Q: What does PET-MAD-S 1.6 (machine-learned potential) give for Ta2Nb3N5 (Cm)?
A: The minimum optical phonon frequency ω$_{min}$ at the Γ point (imaginary modes negative) is 158.6 cm-1.

Task: estimate the DFT-PBEsol result for tetragonal Ba2 Ga1 O6 Ta1 (P4/mmm, tetragonal) (+2.4% biaxial strain in the (100) plane).
Answer: minimum optical phonon frequency ω$_{min}$ at the Γ point (imaginary modes negative) -126.6 cm-1

Q: What does DFT-PBEsol give for orthorhombic Al1 In2 P2 Sb1 (Imm2, orthorhombic) (+1.5% biaxial strain in the (100) plane, other dimensions held)?
A: The minimum optical phonon frequency ω$_{min}$ at the Γ point (imaginary modes negative) is 50.21 cm-1.

Q: What does DFT-PBE give for trigonal N2 Si1 Zn1 (P3m1, trigonal) (-1.2% biaxial strain in the (0001) plane)?
A: The minimum optical phonon frequency ω$_{min}$ at the Γ point (imaginary modes negative) is 162.3 cm-1.

Task: estimate the DFT-PBEsol result for CdZn4SSe4 (Imm2).
Answer: minimum optical phonon frequency ω$_{min}$ at the Γ point (imaginary modes negative) 43.52 cm-1

Q: What does DFT-PBEsol give for tetragonal Fe1 Pt1 (P4/mmm, tetragonal) (on the lattice of NiFe)?
A: The minimum optical phonon frequency ω$_{min}$ at the Γ point (imaginary modes negative) is 252.1 cm-1.

Task: estimate the PET-OMAD-S (machine-learned potential) result for zinc-blende GeC (+3.6% uniaxial strain along [111]).
Answer: minimum optical phonon frequency ω$_{min}$ at the Γ point (imaginary modes negative) 609.3 cm-1

Q: What does DFT-PBEsol give for Al3GaSb2As2 (Pmm2)?
A: The minimum optical phonon frequency ω$_{min}$ at the Γ point (imaginary modes negative) is 51.67 cm-1.